Simulation summary

r2SCAN+U+rVV10 run on MgMo3F20 (P-1, no. 2) finished: density ρ = 3.65 g/cm^3, formation energy with respect to competing phases = 54 meV atom⁻¹
r2SCAN+rVV10 run on Pt17Te31 (P3m1, no. 156) finished: density ρ = 10.32 g/cm^3, formation energy with respect to competing phases = 22 meV atom⁻¹, cohesion energy = 4.19 eV/atom, N(EF) = 0.34 per eV per atom
r2SCAN+rVV10 run on calcite (CaCO3) finished: density ρ = 2.75 g/cm^3, cohesion energy = 6.17 eV/atom [observed: density 2.71 g/cm³ (trigonal (marble)), cohesive energy 2850 kJ/mol (standard enthalpy of atomization)]
r2SCAN+rVV10 run on ZnReO3F3 (Pmn21) finished: density ρ = 5.15 g/cm^3, formation energy with respect to competing phases = 1 meV atom⁻¹, cohesion energy = 4.76 eV/atom
r2SCAN+rVV10 run on CsNb2Ge2As2 (I4/mmm) finished: density ρ = 6.80 g/cm^3, formation energy with respect to competing phases = 83 meV atom⁻¹, cohesion energy = 4.58 eV/atom, N(EF) = 0.38 per eV per atom
r²SCAN run on Ta3Co2OsN (Fd-3m, no. 227), treated as non-magnetic finished: density ρ = 15.79 g/cm^3, cohesion energy = 7.14 eV/atom, N(EF) = 0.465 per eV per atom
r²SCAN run on Y3CoSi4 (P-62c, no. 190) finished: density ρ = 4.46 g/cm^3, formation energy with respect to competing phases = 162 meV atom⁻¹, cohesion energy = 5.13 eV/atom, N(EF) = 0.54 per eV per atom
r²SCAN run on W2CoIr3 (P21/m, no. 11) finished: density ρ = 19.69 g/cm^3, formation energy with respect to competing phases = 52 meV atom⁻¹, N(EF) = 0.48 per eV per atom
r2SCAN+rVV10 run on YZrGe2 (P21/m, no. 11) finished: density ρ = 6.60 g/cm^3, formation energy with respect to competing phases = 18 meV atom⁻¹, cohesion energy = 5.55 eV/atom, N(EF) = 0.34 per eV per atom
r²SCAN run on ordered Mg0.5Zn0.5BeSe2 (Pmn21, no. 31) finished: density ρ = 4.26 g/cm^3, cohesion energy = 3.62 eV/atom
r²SCAN run on KHf4Nb2N9 (C2, no. 5) finished: density ρ = 7.05 g/cm^3, formation energy with respect to competing phases = 30 meV atom⁻¹, cohesion energy = 6.63 eV/atom
r²SCAN run on ordered BaHf0.5Zr0.5N2 (P4/nmm, no. 129) finished: density ρ = 6.89 g/cm^3, formation energy with respect to competing phases = 0 meV atom⁻¹, cohesion energy = 5.96 eV/atom
r²SCAN run on Ti3TaSn2C3 (P21/m, no. 11) finished: density ρ = 7.82 g/cm^3, cohesion energy = 6.43 eV/atom, N(EF) = 0.343 per eV per atom
r2SCAN+rVV10 run on AlGeSbO6 (P42nm, no. 102) finished: density ρ = 5.97 g/cm^3, formation energy with respect to competing phases = -11 meV atom⁻¹, cohesion energy = 5.31 eV/atom
r²SCAN run on Na2GeSeS2 (Cmc21) finished: density ρ = 2.75 g/cm^3, formation energy with respect to competing phases = 41 meV atom⁻¹, cohesion energy = 3.34 eV/atom
r2SCAN+rVV10 run on AlPS4 (C2/m, no. 12), treated as non-magnetic finished: density ρ = 2.54 g/cm^3, cohesion energy = 3.94 eV/atom
r2SCAN+rVV10 run on Sc3RuBr4 (Pnma) finished: density ρ = 4.49 g/cm^3, formation energy with respect to competing phases = 44 meV atom⁻¹, cohesion energy = 4.62 eV/atom, N(EF) = 0.22 per eV per atom
r2SCAN+rVV10 run on La3BiO3 (P42/mnm, no. 136) finished: density ρ = 7.14 g/cm^3, formation energy with respect to competing phases = 18 meV atom⁻¹, cohesion energy = 6.43 eV/atom
r2SCAN+D4 run on Pt3Te (R-3) finished: density ρ = 14.57 g/cm^3, N(EF) = 0.716 per eV per atom
HSE06 run on Gd7AlTaV7O32 (Fmm2, no. 42) finished: density ρ = 5.65 g/cm^3, formation energy with respect to competing phases = 59 meV atom⁻¹
r²SCAN run on ThNiGe (P4/nmm) finished: density ρ = 10.03 g/cm^3, formation energy with respect to competing phases = 113 meV atom⁻¹, cohesion energy = 5.52 eV/atom, N(EF) = 0.60 per eV per atom
r²SCAN run on W3Ni12Ge (P4/mmm, no. 123) finished: density ρ = 12.03 g/cm^3, formation energy with respect to competing phases = 31 meV atom⁻¹, cohesion energy = 5.31 eV/atom, N(EF) = 0.47 per eV per atom
r²SCAN run on Mn2O3 (R-3) finished: density ρ = 5.18 g/cm^3, formation energy with respect to competing phases = 24 meV atom⁻¹, cohesion energy = 5.05 eV/atom [observed: Mn2O3 (bixbyite, Tl2O3 type, Ia-3): density 5.032 g/cm³ (298 K, X-ray density); Mn2O3 (phase not stated): cohesive energy 4.71 eV per atom (heats of formation)]
r²SCAN run on Zr3SnO8 (P-43m, no. 215) finished: density ρ = 6.40 g/cm^3, formation energy with respect to competing phases = 48 meV atom⁻¹, cohesion energy = 6.79 eV/atom
r2SCAN+rVV10 run on WO(P2O7) (C2/m, no. 12) finished: density ρ = 4.65 g/cm^3, formation energy with respect to competing phases = -13 meV atom⁻¹, cohesion energy = 5.77 eV/atom
r²SCAN run on Cs2Mg2PtTiSb2O12 (P-1, no. 2) finished: density ρ = 5.25 g/cm^3, formation energy with respect to competing phases = 31 meV atom⁻¹, cohesion energy = 4.77 eV/atom
r²SCAN run on BiGaO3 (R3c) finished: density ρ = 8.95 g/cm^3, formation energy with respect to competing phases = 51 meV atom⁻¹, cohesion energy = 4.38 eV/atom
r2SCAN+rVV10 run on Al2O2(CN2) (Cmc21, no. 36) finished: density ρ = 2.15 g/cm^3, formation energy with respect to competing phases = 123 meV atom⁻¹, cohesion energy = 6.16 eV/atom
r²SCAN run on Y6O6(CN2)2Te (P-3m1) finished: density ρ = 4.79 g/cm^3, formation energy with respect to competing phases = 36 meV atom⁻¹, cohesion energy = 6.72 eV/atom
r²SCAN run on CaNb2Ga4 (I4/mmm) finished: density ρ = 6.56 g/cm^3, formation energy with respect to competing phases = 92 meV atom⁻¹, cohesion energy = 4.16 eV/atom, N(EF) = 0.62 per eV per atom
r2SCAN+rVV10 run on Tl5Cu4Sc10S20 (P-1) finished: density ρ = 4.86 g/cm^3, formation energy with respect to competing phases = 13 meV atom⁻¹, cohesion energy = 4.96 eV/atom, N(EF) = 0.15 per eV per atom
PBEsol run on RbSnCl3 (Pnma, no. 62) finished: density ρ = 3.27 g/cm^3, formation energy with respect to competing phases = 4 meV atom⁻¹